Formula	Symmetry	System	Theory	Remark	Result
MgZnSe2 (magnesium zinc selenide)	P-4m2, #115	manganese on the magnesium site, an ordered alloy	HSE	-	Mn–Se nearest-neighbour bond length for charge +1 2.49 Å; Δr(Mn) from the lattice site, q = +1 0.01 Å
the reaction Ru(C2H5)Cp(CO)2* + O* → Ru(C2H5)Cp(CO)* + CO2* on Ru(0001) precovered with 7.5 O per nm²	-	1.59 nm² cell	rev-vdW-DF2	this method missed its lab check on clean surfaces' barriers; an adsorbed state may be short-lived; the barrier may be far too high, as the path may not begin at the reactant's lowest pose; the barrier may be too low, as DFT didn't follow the whole path	activation energy relative to the separately adsorbed reactants 1.99 eV
a-InZnO (In:Zn = 2:1)	-	O atom (neighbours Zn at 2.18 Å (which has 4 O), In at 2.21 Å (6 O), In at 2.23 Å (5 O), In at 2.28 Å (6 O)), defect-free, quenched sample 5, 1 eV broadening, energy scale calibrated to ZnO's measured peak	LAK with a full core hole on r2SCAN geometries	not checked against measurements; a learned potential made the glass	peak absorption cross section at the oxygen K edge (1st peak out of 3) 1.00 Mb; O K-edge XAS peak cross-section (peak 2 of 3) 0.60 Mb; absolute height of the 3rd of 3 oxygen K-edge absorption peaks 0.42 Mb
Te-doped 2H-WS2 (P63/mmc) with 2.08% of S sites substituted (7.7×10²⁰ cm⁻³)	-	bulk layered crystal, periodic array of neutral dopants, at the undoped r2SCAN+rVV10 lattice, no spin-orbit coupling	HSE06 on r2SCAN+rVV10 geometries	not checked against measurements	zone-folding-corrected conduction-band group velocity relative to the undoped band's, at the Fermi level that one electron per dopant would give 1.02; conduction-band unfolding weight at the nominal Fermi energy for one electron per impurity 97 %; projection of the conduction band onto Te atoms at the Fermi energy for one electron per dopant atom 1.3 %; pre-doping CB weight on the replaced atom at E_F for 1 e⁻ per dopant 0.5 %
MgF2(110)	-	ligand transfer F* + B(CH3)3 → CH3* + BF(CH3)2, which hands CH3 to a top Mg atom (originally bonded to 5 F), 1.58 nm² cell	r2SCAN+rVV10	this method missed its lab check on barriers; a lower path may exist; the product has a lower form	overall barrier including desorption (largest rise from any state to a later one) 3.23 eV
amorphous In-Ga oxide (In:Ga = 3:1)	-	O atom (bonded to 3 In; to 4 In without the defect; 2.68 Å from the defect) at an O vacancy (charge 0; the missing O was bonded to 4 In; nearest metals In at 1.7 Å, In at 2.2 Å, In at 2.4 Å, In at 2.8 Å and In at 3.3 Å)	HSE06 on r2SCAN geometries	such values missed their lab check; a learned potential made the glass; it may ionize in a larger cell	¹⁷O quadrupole coupling C_Q (eQV_zz/h) 3.34 MHz
the gas-phase ligand exchange MgCp2 + AlH3 → MgHCp + AlH2Cp	-	-	ωB97M-V//ωB97X-D3(BJ)	not checked against measurements	ΔH_rxn at 298 K 51.1 kJ/mol; ΔG of reaction at 100 °C and 1 bar 38.9 kJ/mol; ΔG of reaction at 200 °C and 1 bar 35.0 kJ/mol; ΔG of reaction at 300 °C and 1 bar 31.1 kJ/mol; ΔG of reaction at 400 °C and 1 bar 27.1 kJ/mol
the aqueous half-reaction [SnCl2(H2O)4]²⁺ + 2 e⁻ ⇌ [SnCl2(H2O)] + 3 H2O	-	-	ωB97M-V/SMD//B3LYP-D4 with 12 explicit outer waters	the method's mean absolute error on like measurements is 0.19 V	standard reduction potential on the SHE scale 0.17 V
hydroxylated α-Al2O3(0001) (15.3 bridging OH nm⁻²)	-	reaction O-H* + B(OEt)3 → O-B(OEt)2* + EtOH (first ligand exchange), 1.37 nm² cell	r2SCAN+rVV10	charges from the smooth valence density	Bader partial charge q of the B reaction center in the transition state 2.41 e
reaction RhCl(CO)2* + Si* → Rh(CO)2* + SiCl* on Si-terminated MnP-type RhSi(011) (axes b < a < c) precovered with 12.6 Si per nm²	-	1.58 nm² cell	harmonic transition-state theory on optB88-vdW//rev-vdW-DF2	the same calculation in rev-vdW-DF2 missed its lab check on clean surfaces' barriers; the surface itself rearranges; an adsorbed state may be short-lived; it may split as it lands; the search may have missed a lower arrangement of the layer; may be too fast, as any rise to the separated fragments isn't counted	log10 of the site-normalized forward rate constant in s⁻¹ at unit coverages, 200 °C 8.3; log10 of the site-normalized forward rate constant in s⁻¹ at unit coverages, 300 °C 9.1; log10 of the site-normalized forward rate constant in s⁻¹ at unit coverages, 400 °C 9.7
4H-carborundum	-	gallium-vacancy pair (Ga_Si–V_C), 4H polytype, charge 0, spin 1/2, on the hexagonal site of Si and the quasi-cubic site of C, about Cs symmetry, nucleus: Si with 4 C at 1.88 to 1.91 Å, 3.05 Å from the atom with the most spin	HSE	the isotropic part lacks core polarization	smallest-magnitude principal value of the ²⁹Si hyperfine tensor -18.9 MHz; ²⁹Si principal hyperfine coupling constant (intermediate in magnitude) -19.1 MHz; largest-magnitude principal value of the ²⁹Si hyperfine tensor -26.4 MHz
(10-10) surface of β-Si3N4 terminated by NH2 (4.5 nm⁻²) and NH (4.5 nm⁻²)	-	etch step (*N)SiF3 + HF(g) + HF(g) → *NH + HF(g) + SiF4(g) (HF breaking the last Si-N back bond, with a second HF as the proton's relay; once the site has reacted with 2 HF; the site also has a dative bond to *NH2), 1.32 nm² cell	HSE06-D3(BJ)//r2SCAN+rVV10	-	calculated pre-reaction bandgap of the thin slab with surface states 4.70 eV; vacuum-aligned HOMO level of the starting slab -5.64 eV; lowest unoccupied level of the slab relative to the vacuum level before reaction -0.94 eV; calculated gap between the highest occupied and lowest unoccupied levels of the thin slab, surface states included, after the step and loss of any gaseous product 4.51 eV; E_HOMO of the reacted slab (E_vac = 0, any gas product removed) -5.39 eV; slab LUMO energy vs. vacuum after reaction, with any gas-phase product removed -0.88 eV